{"compound": "Ta4GaP", "space_group": "P4/mcc", "system": "Pb substituting for Ga, 1 in 4", "method": "MACE-MPA-0 (machine-learned potential)", "substitutional energy [eV]": 3.17}
{"compound": "Cu2GeHgSe2Te2", "space_group": "#5", "system": "indium substitutional on mercury (InHg), 1 in every 4 substituted", "method": "vdW-DF3-opt2", "remark": "doubtful: it includes the strain energy of another functional's geometry", "substitutional energy [eV]": -0.28}
{"compound": "La8SnBi4Te3", "space_group": "R-3m", "system": "In substituting for Bi (site 1 of 2), 1 in 8", "method": "LDA", "remark": "doubtful: it includes the strain energy of another functional's geometry", "substitutional energy [eV]": 1.55}
{"compound": "TiRu2NiAl2", "space_group": "P4mm", "system": "Sn substituting for Al (next to 5 Al, 4 Ni, 4 Ru and 1 Ti), 1 in 8", "method": "HSE", "substitutional energy [eV]": 1.12}
{"compound": "AsCaPSrZn", "space_group": "#36", "system": "indium substitutional on zinc (InZn), 1 in every 6 substituted", "method": "optB88-vdW", "remark": "doubtful: it includes the strain energy of another functional's geometry", "substitutional energy [eV]": 1.37}
{"compound": "AlPd2ScSr", "space_group": "#119", "system": "gallium substitutional on aluminum (GaAl), 1 in every 5 substituted", "method": "r²SCAN+SOC", "remark": "doubtful: it includes the strain energy of another functional's geometry", "substitutional energy [eV]": -0.04}
{"compound": "Al3Ga4InSb8", "space_group": "#8", "system": "arsenic substitutional on antimony (AsSb) (site 2 of 8), 1 in every 24 substituted", "method": "r²SCAN", "substitutional energy [eV]": -0.53}
{"compound": "C2CaRhRu", "space_group": "#119", "system": "silver substitutional on ruthenium (AgRu), 1 in every 5 substituted", "method": "HSE", "substitutional energy [eV]": 2.88}